## Ti$_{6}$Ir$_{7}$Al$_{16}$ (Fm-3m), zirconium on the titanium site, 1 in 6
optB86b-vdW results
density of states N(E) averaged over approximately E$_{F}$ ± 0.4 eV: 0.470 states/eV per atom

## aluminum oxide (100) (Pbcn), 10.6 Å film
HSE06 hybrid DFT results
calculated minimum direct band gap: 5.601 eV
experiment: bulk Al2O3 (α (sapphire), R-3c): band gap 8.8 eV

## zinc oxide, (110)-oriented film, about 10 Å thick
DFT (PBE) results
electron affinity χ: 4.85 eV

## zinc germanium nitride (11-20) (R3m), 6.4 Å film
DFT-LDA results
ionization energy: 5.93 eV

## MgZnCl$_{4}$ (P2/m), 2D sheet, 1 layer
PBE+D3 results
remark: doubtful: it includes the strain energy of another functional's geometry
E$_{f}$: -1.52 eV per atom

## NbVAs4 (Cm)
PET-OMat-S (machine-learned potential) results
atomic volume: 17.4 A^3/atom

## LiAlNi$_{4}$Se$_{8}$ (I-4m2), neutral vacant selenium site (next to 1 Al and 3 Ni), 28-atom cell
AM05 results
density of states N(E) averaged over approximately E$_{F}$ ± 0.4 eV: 0.642 states/eV per atom

## WMoPt$_{2}$ (Pmm2)
rVV10 results
remark: doubtful: it includes the strain energy of another functional's geometry
E$_{f}$: -0.19 eV per atom

## CdBe$_{4}$S$_{3}$Se$_{2}$ (Cm)
r2SCAN meta-GGA results
length of lattice vector a: 6.312 Å
cell length b: 3.644 Å
c: 15.42 Å

## Ga$_{4}$AlN$_{3}$P$_{2}$ (R3m), silicon on the nitrogen site (next to 1 Al and 3 Ga), 11.1% Si
DFT (PBEsol) results
remark: doubtful
density of states N(E) averaged over approximately E$_{F}$ ± 0.4 eV: 0.128 states/eV per atom

## W2ReS6 (No. 8)
PBE+D3(BJ) results
atomic volume: 17.1 A^3/atom

## Hf2S3Se (P3m1), As substituting for S (site 3 of 3), 1 in 12
rev-vdW-DF2 results
remark: doubtful
cell spin magnetic moment: 0.007 μB
largest atomic spin magnetic moment: 0.001 μB